Simulation summary

* monoclinic ordered Sc0.75In0.25N (space group C2/m), -1% (001) biaxial strain: PBEsol largest In–ligand distance in the first coordination shell 2.334 Å, (001) out-of-plane strain 0.653 %
* In4S3Se3 (space group P2/m), +1.5% biaxial strain in the (001) plane: r²SCAN+D3(BJ) largest In–ligand distance in the first coordination shell 2.934 Å, (001) out-of-plane strain -1.166 %
* Ni2InSb (space group Pmn21): PBEsol largest In–ligand distance in the first coordination shell 2.804 Å
* orthorhombic YZnIn (space group Imma), uniaxially strained by +3% along [010]: PBE largest In–ligand distance in the first coordination shell 3.411 Å, mean lateral strain ε_lat -0.680 %
* In2AlN3 (space group Cmc21), +0.75% biaxial strain in the (100) plane: PBEsol largest In–ligand distance in the first coordination shell 2.193 Å, (100) out-of-plane strain -0.594 %
* orthorhombic ordered In0.5Ga0.5P (space group Pmn2_1), -0.75% (001) biaxial strain: PBE largest In–ligand distance in the first coordination shell 2.572 Å, (001) out-of-plane strain 0.706 %
* monoclinic ordered In0.625Al0.375P0.875As0.125 (space group Cm), +3% (001) biaxial strain: PBEsol largest In–ligand distance in the first coordination shell 2.621 Å, (001) out-of-plane strain -3.416 %
* In4GaP5 (space group Cm), +3% biaxial strain in the (010) plane: LDA largest In–ligand distance in the first coordination shell 2.589 Å, (010) out-of-plane strain -1.835 %
* Sc5InN6 (space group Cmmm), +1% biaxial strain in the (100) plane: r²SCAN largest In–ligand distance in the first coordination shell 2.366 Å, (100) out-of-plane strain -0.609 %
* monoclinic Sc2GaIn3N6 (space group Cm), -1% (100) biaxial strain: PBEsol largest In–ligand distance in the first coordination shell 2.444 Å, (100) out-of-plane strain 0.892 %
* monoclinic In2GeSiO7 (space group Cm), -2% (001) biaxial strain: PBEsol largest In–ligand distance in the first coordination shell 2.299 Å, (001) out-of-plane strain 2.094 %
* orthorhombic Au4CuIn2Sn (space group Pmm2): r²SCAN largest In–ligand distance in the first coordination shell 3.577 Å
* monoclinic ordered InAs0.625Sb0.375 (space group Pm), +1.5% (100) biaxial strain: PBE largest In–ligand distance in the first coordination shell 2.889 Å, (100) out-of-plane strain -0.989 %
* Ga2In2AsSb3 (space group Pm), -3% biaxial strain in the (100) plane: r²SCAN largest In–ligand distance in the first coordination shell 2.796 Å, (100) out-of-plane strain 1.646 %
* monoclinic NaInI2O6 (space group Pc), +0.75% (001) biaxial strain: PBEsol largest In–ligand distance in the first coordination shell 2.200 Å, (001) out-of-plane strain -0.720 %
* monoclinic La2ScInO6 (space group P2_1/c), -1.2% (001) biaxial strain: PBEsol largest In–ligand distance in the first coordination shell 2.196 Å, (001) out-of-plane strain 1.219 %
* monoclinic ordered CuIn0.5Ga0.5O2 (space group P2/m), uniaxially strained by -2% along [100]: LDA largest In–ligand distance in the first coordination shell 2.142 Å, mean lateral strain ε_lat 0.540 %
* monoclinic indium monoselenide (space group C2/m), +1.2% (001) biaxial strain: PBE+D3(BJ) largest In–ligand distance in the first coordination shell 2.824 Å, (001) out-of-plane strain -2.512 %
* Ga3Al2InSb6 (space group Cm), -1.6% uniaxial strain along [100]: PBEsol largest In–ligand distance in the first coordination shell 3.409 Å
* TlInAsBr (space group Fmmm), -1.5% biaxial strain in the (001) plane: PBE largest In–ligand distance in the first coordination shell 3.027 Å, (001) out-of-plane strain 1.438 %
* orthorhombic InCrO3 (space group Pna2_1): PBE largest In–ligand distance in the first coordination shell 2.458 Å
* orthorhombic In3AlNSb3 (space group Pmm2): PBE largest In–ligand distance in the first coordination shell 2.829 Å
* orthorhombic YSc2InN4 (space group Pmm2), -1% (001) biaxial strain: r²SCAN largest In–ligand distance in the first coordination shell 2.421 Å, (001) out-of-plane strain 0.560 %
* orthorhombic Au2Ag3In3 (space group Pmm2), uniaxially strained by -1.5% along [100]: PBEsol largest In–ligand distance in the first coordination shell 3.127 Å, mean lateral strain ε_lat 0.535 %